Computed values

1. monoclinic MgZnScAlS₅ in Pm: optB86b-vdW average volume per atom 21 Å3/atom
2. C14 FeBe₂: DFT (r2SCAN) D_calc 4.74 g/cm^3, E_hull (compound itself excluded from the hull) -88 meV/atom, cohesive energy (E_coh) 4.32 eV/atom, total density of states (TDOS) at EF 0.27 per eV per atom; vs expt.: density 4.632 g/cm³ (X-ray density)
3. LuMoO4F in P21/c, (100) surface: DFT (r2SCAN) surface energy 0.6 J m-2
4. monoclinic Li₂Mn(CO₃)₂(O₂) in C2/c: r2SCAN+U D_calc 2.73 g/cm^3, E_hull (compound itself excluded from the hull) 158 meV/atom
5. monoclinic FeCoAl₃ in C2/m: DFT (r2SCAN) D_calc 5.38 g/cm^3, cohesive energy (E_coh) 4.37 eV/atom, total density of states (TDOS) at EF 0.158 per eV per atom
6. Li3Co4Ni3Ga8 in Cmmm: DFT (r2SCAN) theoretical VBM–CBM gap 0.0 eV
7. tetragonal Ca₄CoN₄ in I4/m: DFT (r2SCAN) D_calc 3.44 g/cm^3, E_hull (compound itself excluded from the hull) 186 meV/atom, cohesive energy (E_coh) 4.25 eV/atom
8. SrMn3HfN5 in C2/c: DFT (r2SCAN) average volume per atom 13 Å3/atom
9. TlCd5O(OH)6F5 in Pm, (11-2) surface: r2SCAN+rVV10 surface energy 0.8 J m-2
10. tetragonal InAl₃N₄ in I4̄2m: DFT (r2SCAN) average volume per atom 12 Å3/atom
11. monoclinic LuTiO₃ in Cc: r2SCAN+U bulk modulus B 168 GPa
12. orthorhombic Ba₂Sc₂Se₅ in Cmc2₁: DFT (r2SCAN) D_calc 4.90 g/cm^3, E_hull (compound itself excluded from the hull) 52 meV/atom, cohesive energy (E_coh) 4.88 eV/atom